First-principles data

formula  symmetry  system  method  remark  result
MnP-type NiSi  Pnma  B on Si's site  DFT (PBEsol)  not checked against measurements  minimum principal component of the elastic dipole tensor (positive = expansive) -10.5 eV; intermediate principal elastic dipole component (sign convention: positive = expansive) -8.2 eV; elastic dipole tensor, max. principal value (> 0 for expansion) -5.0 eV
amorphous SiO2 with 4.1 OH per nm²  -  reaction OH* + benzotriazole → C6H4N3* + H2O, 1.45 nm² cell, gas at 10 Pa  transition-state theory on r2SCAN+rVV10  this method missed its lab check on sticking probabilities; one patch of a glass that a learned potential made; the slab has a lower form  log10 of net reaction events per site per second at 150 °C, disregarding competing reactions -2.5; log10 of net reaction events per site per second at 250 °C, disregarding competing reactions -1.1; log10 of net reaction events per site per second at 350 °C, disregarding competing reactions -1.2; log10 of net reaction events per site per second at 450 °C, disregarding competing reactions -1.3
CaF2 (calcium fluoride)  Fm-3m  O at an interstitial site (O_i)  DFT (r2SCAN)  the guest may have taken a host atom's site  minimum O–F interatomic distance in charge state -1 2.14 angstrom; minimum O–Ca interatomic distance in charge state -2 2.17 angstrom
perovskite (BaTiO3)_8 containing 1 substitutional Si at Ti positions  -  stress-free, space group Cm  DD-PBE0 on r2SCAN+rVV10 geometries  not checked against measurements; functionals give different space groups  calculated energy gap 3.43 eV
amorphous In-Ga-Zn-O (In:Ga:Zn = 1:3:6)  -  O atom (bonded to 1 Ga and 3 Zn; 2.58 Å from the defect) at an O vacancy holding two H (charge +2; as one H on metal and a hydroxyl; the missing O was bonded to 1 Ga and 3 Zn; nearest metals Ga at 1.8 Å, Zn at 2.1 Å, Zn at 2.3 Å, Zn at 2.8 Å and Zn at 3.3 Å)  LAK on r2SCAN geometries  such values missed their lab check; a learned potential made the glass; the structure isn't a minimum in HSE06  electric quadrupole coupling constant C_Q of the O-17 nucleus 3.68 MHz
SiH4* dissociation to SiH3* + H* on Ni-terminated δ-Ni2Si(100) (cell axes ordered b < a < c)  -  -  optB88-vdW//rev-vdW-DF2  not checked against measurements  ΔE of reaction with adsorbates at infinite separation -0.30 eV
gas-phase dissociative electron attachment e⁻ + BMe2(OCH2CF3) → BMe(OCH2CF3) + CH3⁻  -  -  B2GP-PLYP-D3(BJ)//ωB97X-D3(BJ)  not checked against measurements  thermochemical threshold at 0 K 4.38 eV
zinc-blende gallium(III) arsenide  F-43m  Co incorporated on the Ga sublattice (Co_Ga), 300 K, defect conc. 1E20/cm3, q = -1, 3 unpaired e⁻, relaxation-time approx., excl. free-carrier scattering  r2SCAN + T-matrix and Boltzmann transport  this method missed its lab check on dopants that give free carriers; the defect's scattering is probably a little low; leaves out scattering by the defect's spin or reorientation; the change in the bonds probably reaches beyond the atoms calculated  frequency up to which the spectral thermal conductivity integrates to 50% of κ_lat 1.7 THz; mean free path below which phonons carry 50% of the heat 170 nm
the reaction Al(CH3)2BrCl* → Al(CH3)BrCl* + CH3* on Al-terminated Al3Ta(110)  -  -  rev-vdW-DF2  this method puts whole depositions too far uphill  ΔE of reaction with adsorbates at infinite separation -0.43 eV
hydroxylated monoclinic HfO2(-111), with 2.3 terminal OH and 2.3 bridging OH per nm²  -  C atom (in C7H9Ru; bonded to H, 2 C and Ru; one of 4 alike) of the adsorbed product of the step O-H* + Ru(EtCp)2 → O-Ru(EtCp)* + EtCpH, coverage 0.76 per nm²  r2SCAN ΔSCF on r2SCAN+rVV10 geometries  its lab check passed, but had no case like this; the product may have lower forms  binding energy E_b of the carbon 1s level with respect to the vacuum level of the surface without adsorbates (calibrated to one measured line) 289.77 eV
diamond cubic silicon  -  divacancy (V_Si–V_Si), charge -1, spin 1/2, about Cs symmetry, nucleus: Si with 4 Si at 2.36 to 2.40 Å, 4.32 Å from the atom with the most spin, mean of 2 alike  hybrid DFT (HSE06)  the ground state is unsure; may not be the lowest state of this charge; may be spin-contaminated; not the lowest state that a search found; the isotropic part lacks core polarization  isotropic hyperfine constant a(²⁹Si) -31.4 MHz; anisotropic HF interaction constant b for ²⁹Si (defined by A∥ = a + 2b) -4.30 MHz
O3(ads) on surface-fluorinated monoclinic-phase ZrO2(-111) with 18.0 F per 100 Å²  -  molecular adsorption, coverage 0.75 nm⁻²  r2SCAN+rVV10  the surface is metastable, as it has a lower form  shortest interfacial O-Zr bond, adsorbate O to substrate Zr 2.63 angstrom; largest change in O–O bond distance upon adsorption 0.015 angstrom
amorphous Ga2O3  -  O atom (bonded to 3 Ga; 2.90 Å from the defect) at an O vacancy (charge 0; the missing O was bonded to 3 Ga; nearest metals Ga at 1.6 Å, Ga at 1.6 Å, Ga at 1.9 Å, Ga at 3.4 Å and Ga at 3.5 Å)  DFT (r2SCAN)  such values missed their lab check; a learned potential made the glass  electric quadrupole coupling constant C_Q of the O-17 nucleus 6.23 MHz; asymmetry parameter of the nuclear quadrupole interaction 0.31
intermediate of the gas-phase ligand exchange Al(CH3CH(CH3)O)(CH3)2 + AlH3 → AlH(CH3)2 + AlH2(CH3CH(CH3)O)  -  singlet, with both the reactant and the product bonds  PBE0-D3(BJ)//ωB97X-D3(BJ)  not checked against measurements  H_rel (298 K, separated reactants as zero) -195.5 kJ mol⁻¹
amorphous InGaZnO4  -  O atom (bonded to 3 Ga; 2.76 Å from the defect) at an O vacancy holding one H (charge -1; as H on metal; the missing O was bonded to 1 In and 2 Ga; nearest metals Ga at 1.5 Å, Zn at 1.6 Å, Zn at 2.3 Å, Ga at 2.5 Å and Ga at 3.0 Å)  DFT (r2SCAN)  not checked against measurements; a learned potential made the glass; metals trap two of the electrons, and in HSE06 such forms are almost never as stable as charge +1; without the cell's charged background, about 0.2 eV higher per unit of positive charge; with the core hole its sign may differ  initial-state ΔBE(O 1s) vs. the O mean in the defect-free film 0.25 eV; O 1s binding energy shift without final-state effects, relative to the same atom in the absence of the defect 0.17 eV
[V(H2O)6]³⁺ dissolved in water  -  octahedral coordination, spin triplet  ωB97M-V/SMD//B3LYP-D4 with 12 explicit outer waters  -  mean sum of IAO partial charges on the outer water molecules 1.01 e
ZnO:S (P63mc, [S] = 2.6×10²¹ cm⁻³, 6.25% of O sites)  -  periodic dopants in charge state q = 0, undoped lattice parameters from r2SCAN, w/o SOC  LAK on r2SCAN geometries  not checked against measurements  Ω_cell × rms electron–dopant matrix element M_kk′ for k and k′ 0.60 Å⁻¹ apart at 1.05 eV from the band edge 42 eV Å³
dissociation of SiOC(CH3)(CHC(CH3)(O))* into acac* and Si* on Ru(0001)  -  acac: acetylacetonate  RPBE//rev-vdW-DF2  -  E_a from the adsorbed reactant 0.51 eV
Hdmap adsorbed on Si-terminated NiSi2(111)  -  Hdmap: 1-dimethylamino-2-propanol  detailed balance with unit sticking on rev-vdW-DF2  this method missed its lab check on binding energies  log10 of the desorption rate constant in s⁻¹ at 200 °C 7.6; log10 of the desorption rate constant in s⁻¹ at 300 °C 9.3; log10 of the desorption rate constant in s⁻¹ at 400 °C 10.4
H_i in a-Ga-Zn-O (Ga:Zn = 1:5)  -  charge state -1, H forms a hydroxyl on an O with three Zn neighbours (1.98, 2.12, 2.25 Å), nearest other O 1.78 Å from H  DFT (r2SCAN)  a learned potential made the glass; this method's wavenumbers just missed their lab check  harmonic ν(O-H) 3183 1/cm; O–H bond distance 0.994 angstrom; Q_B(H) 0.62 e
amorphous indium-gallium oxide (1:5 In:Ga)  -  O atom (bonded to 1 In and 2 Ga; 3.16 Å from the defect) at interstitial H (charge -1; as a hydroxyl; nearest metals Ga at 2.4 Å, Ga at 2.4 Å, In at 2.5 Å, In at 2.6 Å and Ga at 3.0 Å)  LAK on r2SCAN geometries  such values missed their lab check; a learned potential made the glass; metals trap two of the electrons, and in HSE06 such forms are almost never as stable as charge +1  electric quadrupole coupling constant C_Q of the O-17 nucleus 2.97 MHz
Al(CH3)3 adsorbed on Al-terminated RuAl(100) precovered with 2.5 acac per nm²  -  1.61 nm² cell, acac: acetylacetonate  rev-vdW-DF2  this method missed its lab check on clean surfaces  ΔE_ads (negative for stable adsorption) -1.48 eV
the aqueous cleavage of the Si-N bond of Si(NHSiH3)F2-NHSiH3 (a cluster model of silicon nitride) by F⁻  -  3 further explicit waters, etchant at 1 mol/L, associative path  r2SCAN-D4/SMD//B3LYP-D4  this method missed its lab check; the change with temperature is unreliable; ωB97M-V's Si-N barriers are far below those from measured etch rates  common logarithm of the transition-state theory (TST) rate per bond per second in 1 molar etchant at 80 °C 3.9
Gd,Ti-codoped t-Hf0.5Zr0.5O2 (P42/nmc) with 12.5% Gd and 6.25% Ti on the cation sublattice and 3.12% of O sites vacant for charge compensation  -  fully relaxed Hf13Zr13Gd4Ti2O62 supercell, one special quasi-random structure  r2SCAN+rVV10  the tetragonal cell is distorted, and is tetragonal only on average  crystal density 7.994 g/cm3; effective polar phonon wavenumber 241 1/cm